First-principles data

compound & space group & case & method & result \\
\hline
antiperovskite Mn$_{3}$SnN & - & (110) facet, MnSnN-terminated, with 2 Mn beneath and, on the other side, terminated by 2 Mn, with MnSnN beneath & r2SCAN & mean surface energy 1.27 J/m²; mean tensile surface stress averaged over directions 1.3 N/m \\
tetragonal YCoIn$_{5}$ & No. 123 & (100) facet, YCoIn$_{2}$-terminated, with 3 In beneath and, on the other side, terminated by 3 In, with YCoIn$_{2}$ beneath & r2SCAN & mean surface energy 0.97 J/m²; mean tensile surface stress averaged over directions 1.8 N/m \\
cubic Co$_{21}$Ga$_{2}$B$_{6}$ & No. 225 & (111) facet, Co-terminated, with 7 Co beneath and, on the other side, Ga-terminated, with 3 B beneath & r2SCAN & mean surface energy 2.29 J/m²; mean tensile surface stress averaged over directions 2.9 N/m \\
monoclinic AgV$_{3}$O$_{8}$ & No. 11 & (001) facet, O-terminated, with V beneath and, on the other side, Ag-terminated, with O beneath & r2SCAN & mean surface energy 0.54 J/m²; mean tensile surface stress averaged over directions -0.4 N/m \\
full-Heusler Co$_{2}$ZrSn & - & (100) facet, terminated by 2 Co, with ZrSn beneath and, on the other side, ZrSn-terminated, with 2 Co beneath & r2SCAN & mean surface energy 2.24 J/m²; mean tensile surface stress averaged over directions 2.1 N/m \\
orthorhombic La$_{4}$Pd$_{3}$Ga & No. 25 & (001) facet, La-terminated, with Ga beneath and, on the other side, La-terminated, with Pd, Pd, La and La beneath & r2SCAN & mean surface energy 0.68 J/m²; mean tensile surface stress averaged over directions 1.0 N/m \\
orthorhombic ZrFe$_{4}$Si$_{2}$ & No. 58 & (100) facet, Zr-terminated, with Fe beneath and, on the other side, Fe-terminated, with Fe and Si beneath & r2SCAN & mean surface energy 2.31 J/m²; mean tensile surface stress averaged over directions 1.4 N/m \\
dyscrasite (Ag$_{3}$Sb) & No. 25 & (001) facet, Sb-terminated, with Ag beneath and, on the other side, Ag-terminated, with Ag and Ag beneath & r2SCAN & mean surface energy 0.57 J/m²; mean tensile surface stress averaged over directions 1.6 N/m \\
monoclinic C$_{4}$H$_{3}$KN$_{2}$O$_{4}$ & No. 15 & (100) facet, OH-terminated, with O beneath and, on the other side, terminated by 4 N, with OH beneath & r²SCAN+rVV10 & mean surface energy 0.098 J/m²; filled surface states above valence top 1.20 eV; empty surface states below conduction bottom 0.57 eV; mean tensile surface stress averaged over directions 0.1 N/m \\
tetragonal Ga$_{4}$SnSb$_{2}$Se & No. 121 & (101) facet, terminated by a half layer of Se, with Ga beneath & r²SCAN+rVV10 & mean surface energy 0.74 J/m²; mean tensile surface stress averaged over directions 0.1 N/m \\
monoclinic Ba$_{2}$CaUO$_{6}$ & No. 14 & (001) facet, O-terminated, with 2 Ba beneath and, on the other side, terminated by 2 O, with CaU beneath & r2SCAN & mean surface energy 0.92 J/m²; filled surface states above valence top 0.46 eV; empty surface states below conduction bottom 0.23 eV; mean tensile surface stress averaged over directions 1.1 N/m \\
monoclinic Zr$_{3}$Te$_{4}$ & No. 12 & (10-1) facet, Te-terminated, with Zr beneath and, on the other side, Zr-terminated, with Te and Te beneath & r²SCAN+rVV10 & mean surface energy 0.84 J/m²; mean tensile surface stress averaged over directions 0.1 N/m \\